First-principles data

Bi<sub>2</sub>(SeO<sub>3</sub>)<sub>2</sub>(SeO<sub>4</sub>) [C2/c] by DFT-HSE06 => theoretical band gap 5.1 eV
Co<sub>4</sub>GaGe<sub>3</sub> [R3], no spin by DFT-r2SCAN => volume 12 Å³ per atom
Gd<sub>2</sub>Zr<sub>2</sub>O<sub>7</sub> [Fd-3m] by r²SCAN (on a learned potential's structures, which DFT didn't relax again where its forces were small, with any size correction from that potential's own relaxations) (remark: here with no correction for the supercell's size) => migration barrier for interstitial Cu along the easiest path 1.393 eV
CdAl<sub>4</sub>As<sub>4</sub>S [Cm] by r²SCAN+rVV10 => density 3.98 g/cm³, energy above competing phases -8 meV/atom, cohesive energy 3.82 eV/atom
Ag<sub>16</sub>Sn<sub>7</sub>IrTe<sub>8</sub>S<sub>16</sub> [Fmm2] by r²SCAN+rVV10 => formation energy -0.2 eV per atom
Lu<sub>2</sub>Ni<sub>2</sub>GaGe<sub>3</sub> [Immm] by DFT-r2SCAN => formation energy -0.7 eV per atom
monoclinic RbTaO<sub>3</sub> by DFT-HSE06 => theoretical band gap 5.2 eV
RuTaO<sub>4</sub> [I4<sub>1</sub>md], double counting: following, kelvin: 600 by r²SCAN+DMFT at 600 K, paramagnetic => paramagnet's largest lasting local moment along one axis by DMFT 0.85 μB
ZnBe<sub>3</sub>Te<sub>4</sub> [P-43m], (310) facet by r²SCAN+rVV10 (remark: perhaps lowered by a distortion) => surface energy 0.8 J/m²
Sc<sub>5</sub>Rh<sub>2</sub>Ga<sub>4</sub> [Pbam], (010) facet by DFT-r2SCAN => surface energy 1.5 J/m²
Na<sub>3</sub>Sr<sub>3</sub>GaAs<sub>4</sub> [P6<sub>3</sub>mc] by r²SCAN+rVV10 => magnetic moment 0.0 μB per atom
cubic Pb<sub>2</sub>ScTaO<sub>6</sub> by DFT-r2SCAN => density 9.09 g/cm³, cohesive energy 6.04 eV/atom